DFT results

Task: estimate the r2SCAN result for Rb3ReN3 in P2_1/c.
Answer: net magnetic moment μ 0.00 μ_B/atom

Task: estimate the HSE06 result for anti-Ruddlesden–Popper Ba4As2O in I4/mmm.
Answer: calculated smallest valence-to-conduction band separation at the same k-point 1.23 eV

Task: estimate the r2SCAN result for the (110) face of Fe5AlSi4 in P4/mmm (spin-unpolarized).
Answer: work function Φ 4.89 eV

Q: What does r2SCAN give for CeNiGa2 in Cmmm (remark: the magnetic order is undecided)?
A: The net magnetic moment μ is 0.00 μ_B/atom.

Task: estimate the r2SCAN result for interstitial H in Ca2Pd2Ag in Immm.
Answer: H binding energy (one added atom) 0.22 eV, partial atomic volume of a single added H atom 6.2 Å³ and M_tot(host cell + one H atom) − M_tot(host cell) 0.00 μB

Task: estimate the r²SCAN, from the Fermi surface result for Sr2NiRh2 in Cmce.
Answer: mean free-carrier plasma frequency ω_pl 3.18 eV

Q: What does r²SCAN+rVV10 give for La16Pd15AuSb32 in I-42m?
A: The V/N is 25.6 A^3/atom.

Task: estimate the r2SCAN result for the (01-12) face of Li3Sc5Te8 in R-3m.
Answer: surface energy 0.36 J m⁻²

Task: estimate the r²SCAN+rVV10 result for CsCOF3 in P2_1/c.
Answer: V/N 17.1 A^3/atom

Task: estimate the r2SCAN result for ScHf2N2 in Immm.
Answer: net magnetic moment μ 0.00 μ_B/atom

Task: estimate the a calculation of effective masses (r²SCAN on HSE06's structure, without spin-orbit coupling) result for K2ZnGeO4 in Pca2_1.
Answer: electron effective mass for density of states calculations 0.41 m_0, valence-band DOS effective mass 15.77 m_0, average effective mass of holes 40.10 m_0, minimum energy separation to the next conduction band for states near the CBM 0.63 eV, minimum directional electron effective mass 0.41 m_0 and electron effective mass in the heaviest direction 0.41 m_0

Q: What does r2SCAN give for Zr2CoSi2 in C2/m?
A: The site magnetic moment (max.) is 0.92 μB, the magnetic polarization J is 0.00 T, the magnitude of the spin polarisation P at the Fermi energy is 0.00 % and the energy gain of the FM state over the most stable alternative spin configuration is -11 meV per magnetic atom.

Q: What does PBEsol give for the (100) face of Li2BaAu3 in Cmcm?
A: The surface energy is 0.67 J m⁻².

Task: estimate the r2SCAN result for the (111) face of Pr4Cu3Bi8 in P-42m.
Answer: surface energy 0.69 J m⁻²

Q: What does r2SCAN give for Ni7MnS16 in R-3?
A: The ρ is 4.31 g cm⁻³, the energy relative to competing phases is 17 meV atom⁻¹ and the E_coh per atom is 3.92 eV per atom.

Q: What does r2SCAN give for ZrTiCu in I4mm?
A: The ρ is 6.52 g cm⁻³, the energy relative to competing phases is 16 meV atom⁻¹, the E_coh per atom is 4.86 eV per atom and the D(E_F) is 0.49 per eV per atom.